Compound  Symmetry  Case  Theory  Volume per atom [Å³/atom]
Cu2CdGeS2Se2  No. 42  -  r²SCAN  21
Pb3MgS2Se2  No. 166  -  MACE-MPA-0 (machine-learned potential)  26
Ag10InSn  C2/m  +1.5% biaxial strain in the (001) plane  r²SCAN  18
Eu3InO  No. 221  -  PBEsol  24
Ga3NP2  No. 44  +1.6% isotropic strain within the (001) plane  r²SCAN  17
WPd2  No. 71  -  OFR2  15
Al3PAs2  No. 156  under uniaxial strain of -1% in the [1-100] direction  PBEsol  22
Li2ClI  I-42d  -3% biaxial strain in the (001) plane  PET-OMat-S+D3(BJ) (machine-learned potential)  24
Ta2WSiC4  P3m1  +0.8% biaxial strain in the (0001) plane  OFR2  13
Sn2C  No. 119  -  HSE06  22
SnCdS2  No. 156  -  LDA  24
LaSeCl  No. 216  -  HSE06  29